Simulation summary

With PBEsol, we obtain for VMo2Si3C6 in #156 (+1% uniaxial deformation along [1-100]) a mean density of states in a window of roughly ±0.4 eV centred on E_F of 0.318 states/eV per atom, a strain energy per atom of 0.957 meV/atom and a uniaxial stress σ (positive in tension) of 2.692 GPa.
With PBEsol, we obtain for Y3MnAl3SiGe in P-6 (spins alternating (0001) planes) a mean density of states in a window of roughly ±0.4 eV centred on E_F of 0.446 states/eV per atom, a maximum atom-resolved spin moment of 2.446 μB and a total energy relative to the ferromagnetically initialized calculation of -73.20 meV per Mn atom.
Calculations on Pt2Ni3AgAl6 in #38 with r2SCAN yield a mean density of states in a window of roughly ±0.4 eV centred on E_F of 0.316 states/eV per atom.
Calculations on Sc8AlInBi2N4 in Imm2 (+1% biaxial strain in the (001) plane) with HSE06 yield a mean density of states in a window of roughly ±0.4 eV centred on E_F of 0.394 states/eV per atom.
With WC, we obtain for Ti6NbAl5 in #10 a mean density of states in a window of roughly ±0.4 eV centred on E_F of 0.844 states/eV per atom.
Calculations on NbNiGe in Pnma with WC yield a mean density of states in a window of roughly ±0.4 eV centred on E_F of 0.624 states/eV per atom.
With rev-vdW-DF2, we obtain for TiVSn2S8 in #10 (+1% (001) biaxial strain) a mean density of states in a window of roughly ±0.4 eV centred on E_F of 0.396 states/eV per atom, a near-E_F spin polarization of 32.75 %, a maximum atom-resolved spin moment of 0.674 μB, a strain energy per atom of 0.903 meV/atom and an average in-plane stress (tensile positive) of 0.824 GPa.
Calculations on ScCoBC in #25 with r2SCAN+rVV10 yield a mean density of states in a window of roughly ±0.4 eV centred on E_F of 0.513 states/eV per atom.